Computed values

Crystal & Space group & Functional & Remark & ω$_{max}$(Γ) [cm⁻¹] \\
\hline
Ba3 Sr1 & P$\bar{6}$m2, #187 & HSE & without LO-TO splitting & 74 \\
MoMn2O6 & P-31m & SevenNet-0 (machine-learned potential) & without LO-TO splitting & 598 \\